With LAK ΔSCF on r2SCAN geometries, we obtain for a Hf atom (bonded to 5 O at 1.96 to 2.29 Å, 1 H at 2.07 Å and 1 N at 2.29 Å; bonded to the added H; 2.5 Å into the monoclinic HfO2(010) from the electrode's outer plane) at interstitial H (1.7 Å into the monoclinic HfO2(010) from the electrode's outer plane) in a stack of monoclinic HfO2(010) slab contacted on both sides by TiN(001) (remark: atoms' shifts narrowly missed their lab check; one small model of the interface; the stack has a lower, rebuilt form; includes a wider rearrangement of the stack; atoms move off their sites; a final state screened by an electron from the metal, up to 1 eV under the poorly screened one; the oxide's binding energies are probably too high) a Fermi-referenced Hf 4f binding energy of the solid minus the vacuum-referenced value for HfF4 gas of -8.23 eV.